First-principles data

When Bi3CuO6 in P2/m is calculated with GGA-PBEsol (remark: doubtful: two programs disagree under PBEsol), the orientationally averaged effective hole mass (harmonic average) is 2.037 m_0. When PtAl7 in P2/m is calculated with r²SCAN, the calculated density is 5.167 g/cc, the average nearest-neighbor distance is 2.744 Å, the cell parameter a is 4.765 Å, the b is 2.848 Å, the c-axis lattice parameter is 9.238 Å and the lattice angle β of the conventional cell is 100.1 deg. We ran LDA on ZnCaO2 in Pnma and found that its calculated energy band gap is 2.1 eV. We ran HSE06 on Sn3ZnPb2S6 in C2/m and found that its calculated E_g (direct) is 0.855 eV.